Simulation summary

formula  symmetry  system  method  remark  result
GaN  -  Os dopant on a Ga site (OsGa), net spin 2 μB at charge +3 and 1 μB at charge +2  HSE06  such values missed their lab check  PL FWHM (0 K, electron capture, initial charge +3) 0.37 eV
monoclinic HfO2  P21/c  Hf self-interstitial (Hf_{i}), net spin 0 μB at charge +4 and 1 μB at charge +3  HSE06  an unsure charge correction; such values missed their lab check  PL FWHM (0 K, electron capture, initial charge +4) 0.49 eV
monoclinic Ga2O3  -  As dopant on an O site (AsO), on the O site with 3 Ga neighbours at a mean 1.91 Å, net spin 1 μB at charge +2 and 0 μB at charge +1, in a metastable form at charge +1  DD-r2SCAN  one charge is never the lowest (negative U); such values missed their lab check  PL FWHM (0 K, electron capture, initial charge +2) 0.51 eV
monoclinic ZrO2  -  Te dopant on an O site (TeO), on the O site with 3 Zr neighbours at a mean 2.09 Å, net spin 0 μB at charge +2 and 1 μB at charge +1, in a metastable form at charge +1  HSE06  it has rearranged away from the named sites; one charge is never the lowest (negative U); the host also self-traps holes; such values missed their lab check  emission linewidth at 0 K for hole capture by the +1 charge state 0.51 eV
beta-Si3N4  -  Fe dopant on a Si site (FeSi), net spin 5 μB at charge -1 and 4 μB at charge -2  HSE06  such values missed their lab check  PL FWHM (0 K, electron capture, initial charge -1) 0.56 eV; emission linewidth at 0 K for hole capture by the -2 charge state 0.57 eV
3C-SiC  F-43m  vacancy on the Si sublattice (VSi), net spin 2 μB at charge 0 and 3 μB at charge -1, in a metastable form at charge 0  r²SCAN  may be a broken-symmetry spin state; such values missed their lab check  PL FWHM (0 K, electron capture, initial charge 0) 0.31 eV; emission linewidth at 0 K for hole capture by the -1 charge state 0.30 eV
Si  -  substitutional N impurity (NSi), net spin 1 μB at charge 0 and 0 μB at charge -1  r²SCAN  such values missed their lab check  emission linewidth at 0 K for hole capture by the -1 charge state 0.18 eV
α-Al2O3  -  Co interstitial (Co_{i}), net spin 0 μB at charge +3 and 1 μB at charge +2, in a metastable form at charge +2  HISS  such values missed their lab check  PL FWHM (0 K, electron capture, initial charge +3) 0.88 eV